r²SCAN run on Ti (titanium) (P6_3/mmc, #194), suspended (0001)-oriented film, 5.1 nm in thickness,, 22-layer slab at 300 K, current in the [11-20] direction, from site projections within atomic spheres (remark: magnetic here, unlike the bulk, perhaps spuriously; functionals differ widely on its moments) finished: share of the ballistic conductance (layer 7 from the top) = 4.7 %, share of the ballistic conductance (layer 8 from the top) = 4.7 %, share of the ballistic conductance (layer 9 from the top) = 4.7 %, share of the ballistic conductance (layer 10 from the top) = 4.7 %, share of the ballistic conductance (layer 11 from the top) = 4.6 %
r²SCAN run on CoSi (P213), free-standing 3.07 nm thick (100) film, 56 atomic layers, both faces Co/Si-terminated and cut 1.32 Å above the next Co/Si layer, 300 K, current along the less conductive in-plane <100> axis, by projection on atomic spheres (remark: magnetic here, unlike the bulk, perhaps spuriously; functionals differ widely on its moments) finished: share of the ballistic conductance (layer 49 from the top, Si) = 0.3 %, share of the ballistic conductance (layer 50 from the top, Co) = 7.1 %, share of the ballistic conductance (layer 51 from the top, Co) = 7.6 %, share of the ballistic conductance (layer 52 from the top, Si) = 0.5 %, share of the ballistic conductance (layer 53 from the top, Si) = 0.3 %, share of the ballistic conductance (layer 54 from the top, Co) = 8.9 %
r²SCAN run on Cu3Al (Pmmn, #59), suspended (100)-oriented film, 0.63 nm in thickness,, with the a axis shorter than b, 3 atomic layers, 300 K, current along [001], by projection on atomic spheres finished: share of the ballistic conductance (layer 1 from the top, Al/Cu) = 35.0 %, share of the ballistic conductance (layer 2 from the top, Al/Cu) = 30.0 %
r²SCAN run on HfN (hafnium nitride) (Fm-3m, #225), suspended (110)-oriented film, 1.12 nm in thickness,, 7-layer slab at 300 K, current in the [1-10] direction, from site projections within atomic spheres (remark: magnetic here, unlike the bulk, perhaps spuriously) finished: share of the ballistic conductance (layer 1 from the top, Hf/N) = 17.7 %, share of the ballistic conductance (layer 2 from the top, Hf/N) = 10.0 %, share of the ballistic conductance (layer 3 from the top, Hf/N) = 14.2 %, share of the ballistic conductance (layer 4 from the top, Hf/N) = 16.2 %